| Formula | Symmetry | Case | Functional | H–Ge nearest-neighbour bond length for charge +1 [Å] | H–Ge nearest-neighbour bond length for charge -1 [Å] |
|---|---|---|---|---|---|
| ordered GeSe0.75S0.25 | No. 2 | H interstitial (H(i)), alloy with ordered site occupancies | r2SCAN+rVV10 | 1.55 | 1.72 |